* intermetallic HoCr4Al8 (space group I4/mmm, No. 139): DFT-r2SCAN (remark: metallic, and in good metals electrons carry most of the heat) bulk over shear modulus 1.14, longitudinal sound speed 6.77 km/s, transverse sound speed 4.31 km/s, mean sound speed 4.74 km/s, Debye temperature 558 K, minimum lattice thermal conductivity 1.3 W/(m K)